Q: What does DFT (PBEsol) give for Y2Au2Zn3 in C2/m?
A: The density of states within about 0.4 eV of the Fermi level is 0.569 states/eV per atom.

Q: What does MS0 give for Ag_Pd (site 1 of 5) in MgVPd14 in P4/mmm (1 in 28) (remark: doubtful)?
A: The net spin moment of the cell is 0.190 μB.

Q: What does HSEsol give for Co_Au in Au3Cu in Pm-3m (1 in 24)?
A: The density of states within about 0.4 eV of the Fermi level is 0.239 states/eV per atom, the spin polarisation near the Fermi level is 0.21 %, the net spin moment of the cell is 2.101 μB and the largest spin moment on one atom is 2.109 μB.

Q: What does r2SCAN meta-GGA give for neutral V_S (site 2 of 3) in CdHg7S3Te5 in P1 (32-atom cell) (remark: doubtful: a label or description may not fit the structure that was computed)?
A: The mean outward shift of the defect site's first shell of neighbours is -0.099 Å.

Q: What does DFT (PBEsol) give for In2Al3Sb5 in I-4m2?
A: The calculated widest gap near the Fermi level is 0.658 eV and the calculated gap between filled and empty levels is 0.658 eV.

Q: What does r2SCAN meta-GGA give for YCuAs2 in I4/mmm?
A: The formation energy is -0.93 eV per atom.

Task: estimate the DFT (PBEsol) result for a slab model of the (110) surface of WIr3Co2 (about 8 Å thick (on the ordered crystal's own axes)).
Answer: magnetic moment 0.48 μB per atom

Q: What does PET-OMat-S (machine-learned potential) give for a NpPt(010) slab in Cmcm (15.4 Å film)?
A: The surface energy is 0.86 J/m².

Q: What does vdW-DF give for AgAl in P4/mmm?
A: The density of states within about 0.2 eV of the Fermi level is 0.336 states/eV per atom.

Task: estimate the SOGGA result for a MgYAl(10-10) slab in P63/mmc (4.4 Å film).
Answer: surface energy 1.53 J/m²

Q: What does DFT (PBEsol) give for Cu2ZrTe3 in C2/m?
A: The formation energy is -0.51 eV per atom.

Q: What does HSE06 hybrid DFT give for an ordered Hg0.5Zn0.5Se(110) slab in I-42d (10.4 Å film)?
A: The surface energy is 0.25 J/m².

Task: estimate the optPBE-vdW result for a Pb2O3(11-20) slab in R-3 (11.5 Å film).
Answer: ionization energy 6.12 eV

Task: estimate the PET-MAD-S 1.6 (machine-learned potential) result for SrMg6La5 in Immm.
Answer: shear modulus (Hill average) 17.03 GPa, Young's modulus (Hill average) 43.06 GPa, Poisson's ratio (Hill average) 0.264, longitudinal speed of sound in a polycrystal 3.653 km/s, transverse speed of sound in a polycrystal 2.067 km/s and elastic Debye temperature 215.1 K

Q: What does DFT (PBEsol) give for Sr3LaIn4 in P4/mmm?
A: The volume is 31.4 Å³ per atom.

Q: What does HSE06+D3 give for a 2D sheet of WMo2Se3Te3 in Cm (1 layer)?
A: The calculated smallest direct gap is 1.823 eV.

Q: What does DFT-LDA give for Na_Ti in L12 TiAl3 in Pm-3m (1 in 8) (remark: doubtful: it includes the strain energy of another functional's geometry)?
A: The substitution energy is 1.88 eV.

Task: estimate the r2SCAN meta-GGA result for a neutral Mg vacancy (13-fold site) in Mg6CuGa2 in P-62m (27-atom cell, from the pure elements).
Answer: formation energy 0.93 eV

Q: What does r2SCAN meta-GGA give for Ni2CuSn in Pmmm?
A: The density of states within about 0.4 eV of the Fermi level is 0.549 states/eV per atom.

Q: What does r2SCAN meta-GGA give for a NiAgZn4(100) slab in C2/m (8.6 Å film) (remark: doubtful)?
A: The density of states within about 0.2 eV of the Fermi level is 0.338 states/eV per atom.

Task: estimate the DFT-LDA result for As_Sn in Y5Sn3 in P63/mcm (1 in 12).
Answer: density of states within about 0.4 eV of the Fermi level 0.725 states/eV per atom

Q: What does DFT (PBEsol) give for a Hf3Ti3GeSi2(10-10) slab in P-62m (18.1 Å film)?
A: The work function is 3.93 eV.

Q: What does rVV10 give for P substituting for S (site 1 of 8) in Hf2ZrNbS8 in P3m1 (1 in 24)?
A: The density of states within about 0.4 eV of the Fermi level is 0.314 states/eV per atom.

Q: What does DFT (PBEsol) give for Nb4MoGe3 in C2/c?
A: The density of states within about 0.4 eV of the Fermi level is 0.577 states/eV per atom.

Task: estimate the DFT (PBEsol) result for Cu7Al3 in C2/m.
Answer: lattice constant a 13.22 Å, lattice constant b 3.722 Å, lattice constant c 5.117 Å, density 7.181 g/cm³, mean distance to the nearest neighbour 2.529 Å and β of the conventional cell 105.0 °

Q: What does DFT (PBEsol) give for Au2SnBi in P-6m2?
A: The volume is 23.9 Å³ per atom.

Task: estimate the HSE06+D3(BJ) result for Sb_Te in HfVS2Te2 in P2/m (1 in 8) (remark: doubtful: it includes the strain energy of another functional's geometry).
Answer: substitution energy 1.13 eV

Q: What does mBEEF give for neutral V_Sr (site 2 of 3) in Sr7Au3 in P63mc (40-atom cell, Sr-rich) (remark: doubtful: it includes the strain energy of another functional's geometry)?
A: The formation energy is 1.54 eV.

Task: estimate the r2SCAN meta-GGA result for BaSrPtO3 in C2/m.
Answer: hole mass (harmonic mean over directions) 1.674 m_e

Q: What does r²SCAN+rVV10 give for La_Lu in pyrochlore Lu2Sn2O7 (1 in 8)?
A: The substitution energy is 0.08 eV.

Q: What does r2SCAN meta-GGA give for a Mn2FeNi(100) slab in I-4m2 (7.0 Å film) (remark: doubtful)?
A: The work function is 3.98 eV.

Q: What does HSE06 hybrid DFT give for Li3Ba2NbN4 in C2/c?
A: The volume is 15.2 Å³ per atom.